Calculated properties

Task: estimate the r²SCAN+D3(BJ) result for As substituting for S (site 1 of 3) in PtTa2S6 in C2/m (1 in 18).
Answer: energy of substitution 1.77 eV

Q: What does HSE12s+SOC give for the (11-20) surface of NbCu2 in P6/mmm (6.4 Å film)?
A: The work function Φ is 4.70 eV.